optB88-vdW predicts that RbBrF [I4/mmm] has an average volume per atom of 26 Å3/atom.

mBEEF gives Lu2InGaN4 [Amm2] a formation energy of -0.9 eV atom⁻¹.

DFT-PBEsol predicts that Cs2BaSrCl6 [P4/m] has an average electron effective mass of 0.42 mₑ.

DFT (r2SCAN) predicts that YCuHfS4 [Imma] has a calculated min. direct gap of 0.270 eV.

DFT (r2SCAN) gives InGa4Al3P8 [R3m] an average volume per atom of 21 Å3/atom.

DFT (r2SCAN) predicts that CaAlF6 [Fm-3m] (+1.5% uniaxial strain along [111]) has an average volume per atom of 16 Å3/atom.

PBEsol+D3 gives Cs3AuCl2 [I4/mmm] (remark: without LO-TO splitting) a top zone-centre optical mode of 129 cm⁻¹.

PET-OMat-S (machine-learned potential) gives InAlB2P4 [Pmm2] an average volume per atom of 17 Å3/atom.

DFT-PBEsol gives In2Ga3As2Sb3 [R3m] ((10-10)-plane biaxial strain: +1%) an average volume per atom of 29 Å3/atom.

HISS gives Ruddlesden-Popper Sr3Fe2O6 [I4/mmm] (+1.5% shear deformation between [001] and [110]) (remark: not the ground state) a net magnetization of 0.9 μ_B/atom.

vdW-DF2 gives RhSi2 [Fm-3m] a density of electronic states g(E) within roughly 0.2 eV on either side of the Fermi level of 0.375 states/eV per atom, an average band velocity magnitude at E_F of 7.665 10⁵ m/s, a Voigt–Reuss–Hill shear modulus of 6.72 GPa, a VRH Young's modulus of 19.78 GPa, an elastic stiffness c11 of 122.1 GPa and an elastic stiffness c12 of 111.9 GPa.

HSE03 predicts that W2CSi [Imm2] has a density of electronic states g(E) within roughly 0.2 eV on either side of the Fermi level of 0.210 states/eV per atom and an average band velocity magnitude at E_F of 5.087 10⁵ m/s.